ωB97M-V//r²SCAN+rVV10 predicts that the reaction F* + MoOCl4 → Cl* + MoOFCl3 on amorphous SiO2 with 4.1 F per nm² (1.45 nm² cell) (remark: r2SCAN+rVV10 missed its lab check on barriers; a higher saddle may lie on the way; one patch of a glass that a learned potential made; the slab has a lower form) has an activation energy E_a referenced to the adsorbed state of 1.34 eV and a transition-state energy relative to the separated reactants of 0.56 eV.
optB88-vdW//r²SCAN+rVV10 gives tricarbonyl(trimethylenemethane)ruthenium adsorbed on a full inhibitor layer of diethyl disulfide (bound by Et2S2 → 2 C2H5S*; 2.8 per nm²), less one molecule per cell, on bare TiN(100) (1.78 nm² cell) (remark: not checked against measurements) a molecular adsorption energy (negative if bound) of -0.90 eV.